Q: What does DFT-r2SCAN give for diffusion of the Ru self-interstitial along the coincidence interface of RuAl(110) with Ti-terminated TiN(111) (matched at 13:21 surface cells, rotated by 11.3°, TiN strained by 1.7% and -1.2%) (remark: this method missed its lab check; an idealized interface)?
A: The segregation energy from the same defect in bulk RuAl (negative if bound) is -1.55 eV.

Q: What does DFT-r2SCAN give for diffusion of the pair of substitutional Cl and a vacancy on Ru sites along the Σ5 (210)[001] symmetric tilt grain boundary in CsCl-type RuAl (remark: not checked against measurements)?
A: The segregation energy from the same defect in bulk RuAl (negative if bound) is -1.76 eV.